Calculated properties

When a (101̄1)-cut slab of Ta₇Cr₆ intermetallic (about 8 Å thick, with Fe for the outermost Cr) is calculated with WC, the density of states within about 0.2 eV of the Fermi level is 1.172 states/eV per atom, the spin polarisation near the Fermi level is 0.49 % and the largest spin moment on one atom is 2.234 μB.
We ran HSE06 hybrid DFT on ordered Ta₀.₉₃₇₅Nb₀.₀₆₂₅ in Cmmm and found that its density of states within about 0.4 eV of the Fermi level is 1.096 states/eV per atom.
When the (100) facet of zirconium niobium nitride (Zr₃Nb₂N₅) in C2/m (18.4 Å film) is calculated with HISS (remark: doubtful: it includes the strain energy of another functional's geometry), the surface energy is 2.6 J/m².
We ran r2SCAN meta-GGA on the neutral point defect As_P (site 1 of 2) in TaNbAsP in P1 (24-atom cell, from the pure elements) and found that its formation energy is 0.7 eV.